Calculated properties

Within rev-vdW-DF2, an isolated sheet of Janus PtSSe (4-layer slab) (remark: doubtful) is found to have an ionization potential of 5.95 eV. the (11-20) LiSbTe2 surface in R-3m, no. 166 (8.5-Å-thick slab) was studied in GGA-PBE, where its ionization potential equals 4.60 eV.